Simulation summary

* Ta2TiSiC4 (P3m1): SCAN volume per atom 13 Å^3/atom
* InPS₂Se₂ (P1, No. 1): rev-vdW-DF2 polycrystalline shear modulus in the Voigt-Reuss-Hill approximation 12.50 GPa, Young's modulus E in the Hill approximation 31.95 GPa, Poisson's ratio (Hill) 0.278, longitudinal sound velocity vl (polycrystalline) 3.239 km s⁻¹, speed of sound (shear waves, polycrystal) 1.797 km s⁻¹
* SnFeCe₃ (Pm-3m, No. 221): PET-OMat-S (machine-learned potential) longitudinal sound velocity vl (polycrystalline) 3.388 km s⁻¹, speed of sound (shear waves, polycrystal) 1.609 km s⁻¹, elastic Debye temperature θD 181.6 K
* Sc2O3 (Pbcn), on the lattice of In2O3: DFT (PBEsol) (remark: doubtful) hole eff. mass (directional harmonic avg.) 1.283 m_0